Within PBEsol, Rb2TiBr5 in P4/mmm is found to have a net spin moment of 0.12 μB/atom.

HfNi7 in P-6m2 (sheared by +2.4% between the [1-100] and [0001] axes) was studied in r2SCAN, where its net spin moment equals 0.28 μB/atom.